Within rVV10, triclinic Zr2Sn3S5Se5 (P1, #1) is found to have a density of states within about 0.4 eV of the Fermi level of 0.244 states/eV per atom.
An Au(Cu) center in cubic HfCu4Al (F-43m, #216) (1/16 substitution) was studied in SCAN, where its density of states within about 0.4 eV of the Fermi level equals 0.408 states/eV per atom.
A Lu(Ti) center in trigonal TiCoSi (P31m, #157) (1/9 substitution) was studied in HISS, where its density of states within about 0.4 eV of the Fermi level equals 0.296 states/eV per atom.
Within HSE06, an Au(Ag) center (site 1 of 2) in tetragonal PtAg3 (I4/mmm, #139) (1/24 substitution) is found to have a density of states within about 0.4 eV of the Fermi level of 0.223 states/eV per atom.
triclinic Sr6Ag6Zn15Ga (P1, #1) was studied in r2SCAN+SOC, where its density of states within about 0.4 eV of the Fermi level equals 0.429 states/eV per atom.
A Ti(Sc) center in tetragonal ScHf2Pt2 (P4/mbm, #127) (1/6 substitution) was studied in HSE06, where its density of states within about 0.4 eV of the Fermi level equals 0.644 states/eV per atom.
tetragonal NbWMo2Si8 (P4/mmm, #123) was studied in PBEsol, where its density of states within about 0.4 eV of the Fermi level equals 0.207 states/eV per atom.
Within PBEsol, tetragonal Mg20NiRh15Bi4 (I4mm, #107) is found to have a density of states within about 0.4 eV of the Fermi level of 0.543 states/eV per atom.
Within BEEF-vdW, Sn2ReWS6Se2 (Cm) is found to have a density of states within about 0.4 eV of the Fermi level of 0.353 states/eV per atom and an energy of mixing from SnWS3Se and SnReS3Se in the C2/m structure of 0.410 meV/atom.
Co substituting for Pd (site 4 of 5) in ScZr3Pd12 (P4/mmm) (1 in 24) was studied in PBEsol, where its density of states within about 0.4 eV of the Fermi level equals 0.279 states/eV per atom, its spin polarisation near the Fermi level equals -29.54 %, its net spin moment of the cell equals 0.645 μB and its largest spin moment on one atom equals 0.737 μB.
Sb substituting for Se in 2H-TaSe2 (P63/mmc) (1 in 16) was studied in LDA (remark: doubtful: the cells may differ in a second way, such as a distortion that only some of them made, so their differences needn't come from the stated change), where its density of states within about 0.4 eV of the Fermi level equals 0.691 states/eV per atom.
monoclinic Ti4Ir4SiGe3 (Pm, #6) was studied in HSE06 (remark: doubtful: the cells may differ in a second way, such as a distortion that only some of them made, so their differences needn't come from the stated change), where its density of states within about 0.4 eV of the Fermi level equals 0.408 states/eV per atom and its energy of mixing from TiIrSi and TiIrGe in the Pnma structure equals -7.823 meV/atom.